Simulation summary

A C atom (in C2H4O; bonded to H, O and C, and to O of the surface) of reacted MeCHO (turned into C2H5O2 (with OH from the slab, on Ti)) on OH-terminated anatase TiO₂(001) (4.7 terminal OH nm⁻²) (coverage 0.78 × 10¹⁴ cm⁻²) was studied in r2SCAN ΔSCF on r2SCAN+rVV10 geometries (remark: not checked against measurements; the real surface's full reconstruction is left out; other products may be lower), where its core-level C 1s binding-energy shift (relative to C bonded to H, O and C in gaseous MeCHO) equals -0.93 eV, its initial-state part of the C 1s shift (relative to C bonded to H, O and C in gaseous MeCHO) equals 1.08 eV and its final-state (screening) part of the C 1s shift (relative to C bonded to H, O and C in gaseous MeCHO) equals -2.01 eV.
The recoil ejection of S from the surface of initially bare Mo(110), then modified (added S: 10.7 per nm²) (kick along the outward normal to the S atom, which has 3 S-Mo bonds to the surface and is outermost, 0.84 nm² cell at 0 K) was studied in r2SCAN molecular dynamics (remark: not checked against measurements), where its estimated final outward KE of ejected S following a recoil of 5.605 eV equals 0.19 eV and its estimated final outward KE of ejected S following a recoil of 7.602 eV equals 2.24 eV.
The rearranged defect that began as N on Al's site in Al3Ir (P63/mmc) (begun on the 4f Al site) was studied in r2SCAN (remark: the lattice has imaginary phonons in one or more functionals; a host atom left its site as it relaxed; may depend on the cell's size), where its relaxation volume V_rel calculated with a supercell of 192 lattice sites equals 6.2 Å³, its d_min(defect–Al) equals 1.87 Å, its displacement of the N defect atom from its original site equals 2.13 Å and its Bader charge of the N defect atom equals -2.65 e.
the SiI₂-elimination step cyclo[CH(SiI₂)CHCHCHCH]* → (Cp)* + SiI₂* on a Ni/Si-terminated NiSi(010) slab (cell axes ordered b < a < c) was studied in rev-vdW-DF2 (remark: this method missed its lab check; a bond is so stretched that an adsorbate may be little more than its pieces; the barrier may be far too high, as the path may not begin at the reactant's lowest pose), where its reaction barrier measured from the adsorbed reactant equals 1.06 eV.
Within ωB97M-V/C-PCM//B3LYP-D4, hydrolytic cleavage of the aluminum–nitrogen bond of the AlN model compound AlF₂(H₂O)-NHAl(OH)₂(H₂O) by H₃O⁺ in aqueous acid (hydrolysis in 1 M etchant with 3 extra explicit solvent waters) (remark: this method missed its lab check; includes the metal's uptake of water; the metal may hold too few waters; forms with a further bridge, which can be much lower, were left out) is found to have a free energy of the pre-reaction complex with respect to the isolated reactants at 25 °C of -41.4 kJ mol⁻¹, a ΔG‡ (Al–N cleavage, 25 °C, vs. separated reactants) of 11.3 kJ mol⁻¹ and a Gibbs energy ΔG of the post-reactive complex relative to the reactants at infinite separation (25 °C) of -103.0 kJ mol⁻¹.
gaseous Pt(acac)2 (name: bis(acetylacetonato)platinum) was studied in G0W0@ωB97X-D3(BJ)//ωB97X-D3(BJ) (remark: not checked against measurements), where its vertical ionization energy from occupied level 13 (counted from the HOMO, degenerate levels as one) equals 13.6 eV, its vertical ionization energy from occupied level 14 (counted from the HOMO, degenerate levels as one) equals 13.8 eV, its vertical ionization energy from occupied level 15 (counted from the HOMO, degenerate levels as one) equals 14.3 eV, its vertical ionization energy from occupied level 16 (counted from the HOMO, degenerate levels as one) equals 14.4 eV, its vertical ionization energy from occupied level 17 (counted from the HOMO, degenerate levels as one) equals 14.4 eV and its vertical ionization energy from occupied level 18 (counted from the HOMO, degenerate levels as one) equals 14.7 eV.
La on Mg's site in Mg3CdTe4 (P-43m) (an ordered alloy) was studied in DD-RSH-CAM (remark: this charge state isn't settled), where its nearest-neighbor La-Te distance (charge state +1) equals 3.07 Å, its off-center displacement of La (charge state +1) equals 0.03 Å, its nearest-neighbor La-Te distance (charge state -1) equals 3.09 Å and its off-center displacement of La (charge state -1) equals 0.27 Å.
Within rev-vdW-DF2, the reaction Al(N(CH3)2)Br* → AlBr* + N(CH3)2* on Al-terminated D023-ZrAl3(110) (remark: this method puts whole depositions too far uphill) is found to have a ΔE_r (each adsorbed species calculated separately) of 0.17 eV.
Within r2SCAN, Oᵢ in ZrSi₂ (Cmcm) (O at its preferred site, with 1 Si and 1 Zr in its coordination shell) is found to have a shortest oxygen-silicon distance of 1.63 Å, a shortest oxygen-zirconium distance of 2.11 Å and a d(O–nearest ideal Si site) of 1.28 Å.
Within HSE06, Pt adatom on freestanding monolayer 1T-PtS₂ (remark: not checked against measurements) is found to have a binding energy of the free neutral atom to the sheet (positive if bound) of 2.59 eV.
Within r2SCAN with a full core hole, an O atom (neighbours Zn at 1.84 Å (which has 4 O), Ga at 1.87 Å (4 O), In at 2.16 Å (6 O); 2.16 Å from the defect) at an O vacancy (charge +2; the missing O was bonded to 1 In, 1 Ga and 1 Zn; nearest metals In at 2.1 Å, Ga at 2.1 Å, Zn at 2.4 Å, In at 3.2 Å and Ga at 3.3 Å) in amorphous In-Ga-Zn-O (In:Ga:Zn = 3:1:1) (1 eV line broadening, absolute energy scale set by the measured peak of ZnO) (remark: not checked against measurements; a learned potential made the glass) is found to have a σ_peak (O K-edge absorption, 1st of 3 peaks) of 1.03 Mb, a X-ray absorption cross-section σ at the 2nd of 3 O K-edge peaks of 0.75 Mb and an O K-edge NEXAFS cross section at the 3rd of 3 maxima of 0.58 Mb.
splitting of Ru(CH₂CHCH₂)₂* into co-products Ru(CH₂CHCH₂)* and CH₂CHCH₂* on the (0001) face of ruthenium was studied in optB88-vdW//rev-vdW-DF2 (remark: the same calculation in rev-vdW-DF2 missed its lab check; close to its periodic image, so may depend on the cell's size), where its reaction barrier measured from the adsorbed reactant equals 0.36 eV.
A Zn atom (bonded to 2 O of the surface) of the adsorbed product of the step O-ZnCl* + H → O-Zn* + HCl (earlier: ZnCl2 binds at O-H and loses Cl as HCl) on α-cristobalite SiO2(101) with 4.9 single silanols per nm² (coverage 0.61 per nm²) was studied in r2SCAN ΔSCF on r2SCAN+rVV10 geometries (remark: its lab check passed, but had no case like this; its calibration, in a metal, may not carry over; the product may have lower forms; about the mean of a spin-split line), where its Zn 2p3/2 binding energy (referenced to the vacuum level of the adsorbate-free surface, calibrated to one measured line) equals 1028.60 eV.
The band of the antisymmetric deformation of CH3 bonded to Si (6 modes per cell) at the reacting site after the step SiMe3(NMe2) → SiMe3* + NMe2* on (2×1)-O on W(110), 0.5 ML, threefold hollow adsorption (cell covering 1.1 square nanometres) was studied in r2SCAN+rVV10 (remark: such values missed their lab check in r2SCAN+rVV10; the product may have lower forms), where its lower end of the band's harmonic frequency range equals 1420 cm-1 and its harmonic wave number of the uppermost mode in the band equals 1448 cm-1.
Within HSE06 on r2SCAN geometries, Fe on Si's site at the Si core of the 90° Shockley partial in SiC (F-43m) (Burgers vector 1/6⟨112⟩, line along ⟨110⟩, glide plane (111), core structure: glide set, with the double-period reconstruction, one defect per 12.3 Å of line) (remark: the same calculation in r2SCAN missed its lab check in Si) is found to have an E_b to the dislocation (E_b > 0 attractive), E_F at midgap, q_core = 0, q_bulk = -1 of 1.89 eV, an E_b to the dislocation (q = +2, E_b > 0 attractive) of 3.13 eV, an E_b to the dislocation (q = +1, E_b > 0 attractive) of 2.36 eV, an E_b to the dislocation (q = 0, E_b > 0 attractive) of 2.03 eV and an E_b to the dislocation (q = -1, E_b > 0 attractive) of 0.99 eV.
Within LC-ωPBE-D3(BJ)/SMD//B3LYP-D4, the aqueous cleavage of the Si-Ge bond of Si(GeH3)(OH)2-GeH3 (a cluster model of SiGe) by HF (1 further explicit water, etchant at 1 mol/L, associative path) (remark: this method missed its lab check; ωB97M-V's barriers for Ge and SiGe are far above those from measured etch rates) is found to have a maximum Gibbs energy rise from the reactants or any minimum to a later transition state at 25 °C of 93.8 kJ mol⁻¹ and a base-10 logarithm of the per-bond Eyring rate in s⁻¹ at 25 °C and an etchant concentration of 1 mol L⁻¹ of -3.6.
Within a mean-field microkinetic model on RPBE//rev-vdW-DF2 (worse than guessing on published processes), thermal ALD of Ir on Ir(111) from Ir(cod)Cp, then O3 (doses: 10 Pa for 2 s then 100 Pa for 10 s, with 5 s purges, cod: 1,5-cyclooctadiene) (remark: this model missed its lab check; the model has no sink for the precursor's carbon, so any that stays limits growth; saturation is unsure, as dense layers rebuild the surface; etching; that may be false, as this functional puts deposition too far uphill; etching may be this functional's error) is found to have a net Ir GPC at 100 °C of -1.6 atoms/nm², a net Ir GPC at 200 °C of -5.8e+06 atoms/nm², a net Ir GPC at 300 °C of -5.3e+06 atoms/nm² and a net Ir GPC at 400 °C of -4.9e+06 atoms/nm².
Within LDA, sphalerite-type AlN with As on 2.08% of the anion positions (unstrained Al₄₈N₄₇As supercell) (remark: not checked against measurements) is found to have an energy relative to the wurtzite phase of 42.1 meV per formula unit.
a single W adatom on the Fe(100) surface was studied in transition-state theory on r2SCAN+rVV10 with RPBE's prefactor (remark: this method missed its lab check on barriers), where its hopping rate per path in the easiest direction at 25 °C equals 8400 s⁻¹, its hopping rate per path in the easiest direction at 100 °C equals 370000 s⁻¹, its hopping rate per path in the easiest direction at 250 °C equals 2.8e+07 s⁻¹ and its hopping rate per path in the easiest direction at 400 °C equals 3.1e+08 s⁻¹.
Within optB86b-vdW, a 6-layer WS₂ film with stacking AbA BcB CaC BcB CaC AbA, lettered from the bottom (stacking sequence read from the bottom up, capital letters denote anions) (remark: not checked against measurements) is found to have an energy of the valence band top measured from the vacuum level above of -5.393 eV and an E_CBM − E_vac (top side) of -4.314 eV.
Within RPBE//r2SCAN+rVV10, the reaction N-MoF5* + NH3 + NH3 → N-MoF4(NH2)* + NH3·HF (co-reactant's ligand exchange; following N-H* + MoF6 → N-MoF5* + HF; the grafted Mo is bonded to one N of the surface; one surface proton has also moved) on β-Si₃N₄(0001) terminated with 6.0 NH₂ and 6.0 NH groups per nm² (cell cross-section 1.50 nm² parallel to the surface) (remark: r2SCAN+rVV10 missed its lab check on barriers; the relay never takes the proton) is found to have an activation energy (largest minimum-to-saddle rise) of 0.86 eV.
Within r2SCAN on r2SCAN+rVV10 geometries, a free-standing (100) slab of polar orthorhombic (Pca21) ZrO₂ with 4 cation layers (polar c axis, 2 O replaced with F (2 F per O) on each face of a 26 Å² surface cell) (remark: not checked against measurements; the bare film is only metastable) is found to have an E_sub per substitution of 2 F for one O on the pristine slab, using HF and producing H₂O (negative when energetically favoured) of -2.509 eV.
the gas-phase reaction Rh(iPr-amd)(chd) + NH3 → Rh(NH2)(chd) + HiPr-amd (chd: 1,3-cyclohexadiene, iPr-amd: N,N'-diisopropylacetamidinato) was studied in transition-state theory on ωB97M(2)//PBE0-D3(BJ) (remark: not checked against measurements; the saddle lies below the separated products; the barrier from the reactants' complex may be much higher), where its log10 of the rate per molecule in s⁻¹ at a co-reactant partial pressure of 100 Pa and 300 °C equals -1.5 and its log10 of the rate per molecule in s⁻¹ at a co-reactant partial pressure of 100 Pa and 400 °C equals 0.2.
the gas-phase dissociation Ru(vtms)(CO)3 → Ru(CO)3 + SiMe3(vinyl) (vtms: vinyltrimethylsilane) was studied in r2SCAN-D4//ωB97X-D3(BJ) (remark: not checked against measurements), where its bond dissociation energy at 0 K equals 1.77 eV.
The band of the antisymmetric Si-H stretch of SiH2 bonded to two Ge (one mode per cell) at the reacting site before the step SiH2* → SiH* + H* (bridging neighbouring atoms of two dimers in one row (Ge and Ge)) on otherwise uncovered (001) face of silicon in its 2×1 reconstruction (cell covering 2.4 square nanometres) was studied in PBEsol, where its mean bond length ⟨r⟩ of the stretching bonds equals 1.506 Å.
As on N's site next to Li on Ga's site in wurtzite GaN (P63mc) (charge +1, spin 1/2, about C1 symmetry, nucleus: Ga with 4 N at 1.93 to 1.97 Å and 1 Li at 2.58 Å, 4.12 Å from the atom with the most spin) was studied in PBEsol on HSE06 geometries (remark: a lower, rearranged state exists; the isotropic part lacks core polarization), where its ⁶⁹Ga isotropic hyperfine coupling equals -15.1 MHz and its anisotropic part (A∥ − a_iso)/2 of the ⁶⁹Ga hyperfine interaction equals 2.00 MHz.
The etch step *NH2 + *NH → *N + NH3(g) (NH3 forming from NH2 and a neighbouring NH; once the site has reacted with 3 HF) on pristine ZrN(100) surface (simulation cell with a 1.36 nm² cross-section parallel to the surface) was studied in r2SCAN+rVV10 (remark: not checked against measurements; its electronic state is in doubt; the initial surface may have a lower form), where its reaction energy to the separated products equals 1.01 eV and its energy change of the surface reaction up to the adsorbed products, without desorption equals -0.59 eV.
Within LAK ΔSCF on r2SCAN geometries, an O atom (neighbours Ga at 1.84 Å (which has 4 O), In at 2.09 Å (4 O), In at 2.15 Å (6 O); 3.58 Å from the defect) at an O vacancy holding one H (charge -1; as H on metal; the missing O was bonded to 4 In; nearest metals In at 2.0 Å, In at 2.1 Å, In at 2.3 Å, In at 2.4 Å and In at 3.8 Å) in amorphous In-Ga oxide (In:Ga = 1:1) (remark: not checked against measurements; a learned potential made the glass; it may ionize in a larger cell; metals trap two of the electrons, and in HSE06 such forms are almost never as stable as charge +1; without the cell's charged background, about 0.2 eV higher per unit of positive charge) is found to have a ΔBE(O 1s) relative to the O mean in the defect-free film of 0.10 eV.
substitutionally doped 2H-WSe₂ (P63/mmc, Re on W, site fraction 12.5%, N_Re = 2.0×10²¹ cm⁻³) (bulk, neutral dopants in a periodic supercell, pristine r2SCAN+rVV10 lattice constants, C2v site symmetry, SOC neglected) was studied in LAK on r2SCAN+rVV10 geometries (remark: not checked against measurements; another form is close in energy, and other methods may prefer it; its carriers are neither clearly free nor bound), where its calculated average majority-spin in-gap impurity band energy relative to the VBM equals 0.71 eV, its calculated lower edge of the majority-spin in-gap impurity band relative to the VBM equals 0.35 eV, its calculated in-gap impurity band (IB) upper edge for majority spin (VBM = 0) equals 1.03 eV, its fractional occupancy f of the majority-spin impurity band within the gap equals 95 %, its fraction of the majority-spin in-gap impurity band localized on Re equals 31 % and its degree of localisation of the majority-spin in-gap impurity band on the atoms neighbouring Re equals 18 %.
SiH₂I₂* → SiHI₂* + H* on I-precovered, Si-terminated tetragonal MoSi₂(112) (5.6 I/nm²) (1.24 nm² of surface per periodic cell) was studied in rev-vdW-DF2 (remark: not checked against measurements; the surface itself rearranges; the layer rearranges into a higher form than its reference, and a lower one may exist; the search may have missed a lower arrangement of the layer), where its ΔE_r (each adsorbed species calculated separately) equals 0.18 eV.
Cu substituting for Ti at the Σ3 (112)[1-10] symmetric tilt grain boundary in rock-salt TiN (one impurity atom per 0.88 nm²) was studied in r2SCAN (remark: not checked against measurements), where its ΔE_seg for the lowest-energy segregation site, bulk TiN substitutional reference (negative = attractive) equals -0.89 eV.
B at a subsurface interstitial site of Si-terminated MnP-structured RhSi(011) (axis convention b < a < c, θ(B) = 1.3 nm⁻², preferred site 0–2.15 Å deep) was studied in RPBE on rescaled rev-vdW-DF2 geometries (remark: the same calculation in rev-vdW-DF2 missed its lab check on pure metals; metastable, as a structure with a displaced host atom lies lower), where its formation energy of absorbed B from gas-phase BH₃ with 3/2 H₂(g) as by-product (negative means exothermic) equals 0.13 eV and its relative energy (on-surface boron taken as zero) equals -0.07 eV.